First-principles data

According to rev-vdW-DF2, the surface reaction cyclo[CH₂CH₂CH₂CH₂CH₂](ads) → cyclo[CH₂CH₂CH₂CH₂CH](ads) + H(ads) on Ru(101̄1) (remark: this method missed its lab check) has a forward barrier E_a,fwd, referenced to the adsorbed reactant of 0.50 eV and a transition-state energy referenced to the vapor-phase reactant of -0.17 eV.

At the r2SCAN+rVV10//rev-vdW-DF2 level, MoOF₂* → MoF₂* + O* on Mo(111) (remark: the same calculation in rev-vdW-DF2 missed its lab check) shows a forward barrier E_a,fwd, referenced to the adsorbed reactant of 0.92 eV.

At the rev-vdW-DF2 level, CCHCHCCHC(ads) → CCHCHC(ads) + CHC(ads) on I-covered Rh(111), initial I coverage 3.0 atoms nm⁻² (surface cell area 1.01 nm²) (remark: this method missed its lab check on clean surfaces' barriers) shows a forward barrier E_a,fwd, referenced to the adsorbed reactant of 1.55 eV, a transition-state energy relative to the separately adsorbed products of 1.46 eV and a transition-state destabilisation relative to the clean surface, both energies referenced to the gas (positive = less stable) of 0.61 eV.

At the optB88-vdW//rev-vdW-DF2 level, cleavage of hydrogen from surface-bound HCO, with CO and H both staying adsorbed, on CoSi₂(111) terminated by silicon (remark: the same calculation in rev-vdW-DF2 missed its lab check) shows a forward barrier E_a,fwd, referenced to the adsorbed reactant of 1.02 eV.